First-principles data

CaSrI4 (space group Cmmm) by DFT-PBEsol => formation energy -1.83 eV/atom
AgRu2Mg3 (space group P4/mmm) by DFT-PBEsol => formation energy 0.11 eV/atom
Na2LiBN2 (space group I4/mmm) by DFT-PBEsol => formation energy -0.44 eV/atom
Ba3Ca2SnS6 (space group C2) by GAM => formation energy -1.54 eV/atom
Ga2Cu3Y (space group Cmmm) by hybrid DFT (HSE06) => formation energy -0.43 eV/atom
PdPtTe3S (space group P3m1) by DFT (LDA) (remark: doubtful: it includes the strain energy of another functional's geometry) => formation energy -0.32 eV/atom
TiVTa2O8 (space group Imm2) by DFT-PBEsol => formation energy -2.81 eV/atom
MnWO4 (space group Cmmm) by DFT-PBEsol => formation energy -1.93 eV/atom; vs experimental value: MnWO4 (monoclinic, P2/c): formation enthalpy = -2.254 eV/atom (298 K)